r2SCAN gives La16MnO16Se3S8 (Fmm2) a volume per atom of 20.5 A^3/atom.